First-principles data

## intermetallic La2Ni2Sn [C2/c]
r2SCAN results
La 5d PDOS per atom integrated over occupied states: 2.3
mean energy of the filled lanthanum 5d states measured from the Fermi level: -2.28 eV
La 4f PDOS per atom integrated over occupied states: 0.2
mean energy of the filled lanthanum 4f states measured from the Fermi level: -1.54 eV
Ni 3d PDOS per atom integrated over occupied states: 8.9
mean energy of the filled nickel 3d states measured from the Fermi level: -1.79 eV

## CsF2Fe9NaO24P6 [P-1]
r2SCAN+U results
O 2p PDOS per atom integrated over occupied states: 5.1
O 2p-band center vs. VBM (occupied states): -4.99 eV
F 2p PDOS per atom integrated over occupied states: 5.8
F 2p-band center vs. VBM (occupied states): -5.22 eV

## strontium manganese iron oxide Sr6Mn3FeO14 [Amm2]
r2SCAN+U results
Mn 3d PDOS per atom integrated over occupied states: 4.8
mean energy of the filled manganese 3d states measured from the Fermi level: -4.27 eV
Fe 3d PDOS per atom integrated over occupied states: 5.6
mean energy of the filled iron 3d states measured from the Fermi level: -5.88 eV
O 2p PDOS per atom integrated over occupied states: 5.1
mean energy of the filled oxygen 2p states measured from the Fermi level: -2.43 eV

## C2H10GaN [C2/c]
r2SCAN+rVV10 results
N 2p PDOS per atom integrated over occupied states: 3.6
N 2p-band center vs. VBM (occupied states): -4.76 eV
H 1s PDOS per atom integrated over occupied states: 0.8
H 1s-band center vs. VBM (occupied states): -3.37 eV
Ga 4s PDOS per atom integrated over occupied states: 0.9
Ga 4s-band center vs. VBM (occupied states): -4.96 eV

## yttrium iridium germanide YIrGe2 [Immm]
r2SCAN results
Ge 4p PDOS per atom integrated over occupied states: 2.8
mean energy of the filled germanium 4p states measured from the Fermi level: -3.50 eV

## scandium nickel silicide Sc3Ni7Si4 [C2/m]
r2SCAN results
Sc 3d PDOS per atom integrated over occupied states: 2.0
mean energy of the filled scandium 3d states measured from the Fermi level: -2.49 eV
Ni 3d PDOS per atom integrated over occupied states: 8.9
mean energy of the filled nickel 3d states measured from the Fermi level: -2.33 eV
Si 3p PDOS per atom integrated over occupied states: 3.2
mean energy of the filled silicon 3p states measured from the Fermi level: -3.82 eV

## intermetallic YIr2Al2 [P4/nmm]
r2SCAN results
Y 4d PDOS per atom integrated over occupied states: 1.8
mean energy of the filled yttrium 4d states measured from the Fermi level: -2.95 eV
Ir 5d PDOS per atom integrated over occupied states: 8.2
mean energy of the filled iridium 5d states measured from the Fermi level: -2.89 eV
Al 3p PDOS per atom integrated over occupied states: 2.1
mean energy of the filled aluminum 3p states measured from the Fermi level: -3.61 eV

## Rb2Be(SO4)2·2H2O [P21/c]
r2SCAN results
Rb 4p PDOS per atom integrated over occupied states: 6.0
Rb 4p-band center vs. VBM (occupied states): -8.24 eV
H 1s PDOS per atom integrated over occupied states: 0.4
H 1s-band center vs. VBM (occupied states): -7.61 eV
S 3p PDOS per atom integrated over occupied states: 1.2
S 3p-band center vs. VBM (occupied states): -5.94 eV

## yttrium iridium silicide Y2Ir3Si5 [Ibam]
r2SCAN results
Y 4d PDOS per atom integrated over occupied states: 2.2
mean energy of the filled yttrium 4d states measured from the Fermi level: -3.05 eV
Ir 5d PDOS per atom integrated over occupied states: 8.1
mean energy of the filled iridium 5d states measured from the Fermi level: -3.73 eV
Si 3p PDOS per atom integrated over occupied states: 2.8
mean energy of the filled silicon 3p states measured from the Fermi level: -4.33 eV

## ordered CdTe0.5Se0.5 [P-4m2]
r2SCAN+rVV10 results
Cd 4d PDOS per atom integrated over occupied states: 10
Cd 4d-band center vs. VBM (occupied states): -8.17 eV
Te 5s PDOS per atom integrated over occupied states: 1.9
Te 5s-band center vs. VBM (occupied states): -10.68 eV
Te 5p PDOS per atom integrated over occupied states: 5.1
Te 5p-band center vs. VBM (occupied states): -1.86 eV

## intermetallic Zr8Cu3Ag [P4/mmm]
r2SCAN results
Zr 4d PDOS per atom integrated over occupied states: 3.1
mean energy of the filled zirconium 4d states measured from the Fermi level: -1.67 eV
Cu 3d PDOS per atom integrated over occupied states: 9.7
mean energy of the filled copper 3d states measured from the Fermi level: -3.48 eV
Ag 4d PDOS per atom integrated over occupied states: 9.7
mean energy of the filled silver 4d states measured from the Fermi level: -5.46 eV

## intermetallic La8CoPd2 [C2/m]
r2SCAN results
La 5d PDOS per atom integrated over occupied states: 2.2
mean energy of the filled lanthanum 5d states measured from the Fermi level: -1.29 eV
La 4f PDOS per atom integrated over occupied states: 0.1
mean energy of the filled lanthanum 4f states measured from the Fermi level: -1.32 eV
Co 3d PDOS per atom integrated over occupied states: 7.9
mean energy of the filled cobalt 3d states measured from the Fermi level: -1.69 eV

## AsSc4Se2 [Cmcm]
r2SCAN results
Sc 3d PDOS per atom integrated over occupied states: 2.0
mean energy of the filled scandium 3d states measured from the Fermi level: -2.32 eV
As 4s PDOS per atom integrated over occupied states: 1.6
mean energy of the filled arsenic 4s states measured from the Fermi level: -11.53 eV
As 4p PDOS per atom integrated over occupied states: 4.1
mean energy of the filled arsenic 4p states measured from the Fermi level: -3.46 eV

## intermetallic Hf2ZrCo3 [Cmmm]
r2SCAN results
Hf 5d PDOS per atom integrated over occupied states: 3.2
mean energy of the filled hafnium 5d states measured from the Fermi level: -2.59 eV
Zr 4d PDOS per atom integrated over occupied states: 3.2
mean energy of the filled zirconium 4d states measured from the Fermi level: -2.51 eV
Co 3d PDOS per atom integrated over occupied states: 7.7
mean energy of the filled cobalt 3d states measured from the Fermi level: -2.50 eV

## AmH6N3Rb [C2/c]
r2SCAN results
Rb 4p PDOS per atom integrated over occupied states: 5.9
mean energy of the filled rubidium 4p states measured from the Fermi level: -13.82 eV
Am 6d PDOS per atom integrated over occupied states: 1.0
mean energy of the filled americium 6d states measured from the Fermi level: -5.27 eV
Am 5f PDOS per atom integrated over occupied states: 6.8
mean energy of the filled americium 5f states measured from the Fermi level: -0.52 eV

## CaCoO6Te [Cc]
r2SCAN+U results
O 2p PDOS per atom integrated over occupied states: 5.0
O 2p-band center vs. VBM (occupied states): -2.48 eV

## K5WO6 [C2/m]
r2SCAN results
K 3p PDOS per atom integrated over occupied states: 5.9
mean energy of the filled potassium 3p states measured from the Fermi level: -12.34 eV
W 5d PDOS per atom integrated over occupied states: 3.0
mean energy of the filled tungsten 5d states measured from the Fermi level: -3.60 eV
O 2p PDOS per atom integrated over occupied states: 5.0
mean energy of the filled oxygen 2p states measured from the Fermi level: -1.65 eV

## Y6Au2Zn [Immm]
r2SCAN results
Y 4d PDOS per atom integrated over occupied states: 2.1
mean energy of the filled yttrium 4d states measured from the Fermi level: -1.42 eV
Au 5d PDOS per atom integrated over occupied states: 9.5
mean energy of the filled gold 5d states measured from the Fermi level: -5.37 eV
Zn 3d PDOS per atom integrated over occupied states: 9.9
mean energy of the filled zinc 3d states measured from the Fermi level: -6.92 eV

## intermetallic ZrRhGa5 [P4/mmm]
r2SCAN results
Zr 4d PDOS per atom integrated over occupied states: 3.3
mean energy of the filled zirconium 4d states measured from the Fermi level: -2.97 eV
Rh 4d PDOS per atom integrated over occupied states: 8.4
mean energy of the filled rhodium 4d states measured from the Fermi level: -3.48 eV
Ga 4s PDOS per atom integrated over occupied states: 1.0
mean energy of the filled gallium 4s states measured from the Fermi level: -7.17 eV

## Tb3Co3Ga [Cmcm]
r2SCAN results
Ga 4p PDOS per atom integrated over occupied states: 2.5
mean energy of the filled gallium 4p states measured from the Fermi level: -2.60 eV

## intermetallic Mg2PdAu5 [Pbam]
r2SCAN results
Pd 4d PDOS per atom integrated over occupied states: 9.5
mean energy of the filled palladium 4d states measured from the Fermi level: -2.84 eV
Au 5d PDOS per atom integrated over occupied states: 9.8
mean energy of the filled gold 5d states measured from the Fermi level: -4.92 eV

## BaPdCuSn2 [P4/nmm]
r2SCAN results
Ba 5p PDOS per atom integrated over occupied states: 6.0
mean energy of the filled barium 5p states measured from the Fermi level: -13.36 eV
Pd 4d PDOS per atom integrated over occupied states: 9.4
mean energy of the filled palladium 4d states measured from the Fermi level: -3.17 eV
Cu 3d PDOS per atom integrated over occupied states: 9.8
mean energy of the filled copper 3d states measured from the Fermi level: -2.95 eV

## intermetallic FeZn2Ga [I4/mmm]
r2SCAN results
Fe 3d PDOS per atom integrated over occupied states: 7.0
mean energy of the filled iron 3d states measured from the Fermi level: -2.18 eV
Zn 3d PDOS per atom integrated over occupied states: 9.9
mean energy of the filled zinc 3d states measured from the Fermi level: -7.69 eV
Ga 4s PDOS per atom integrated over occupied states: 1.4
mean energy of the filled gallium 4s states measured from the Fermi level: -7.23 eV

## intermetallic Li4Cd [C2/m]
r2SCAN results
Cd 4d PDOS per atom integrated over occupied states: 10
mean energy of the filled cadmium 4d states measured from the Fermi level: -8.89 eV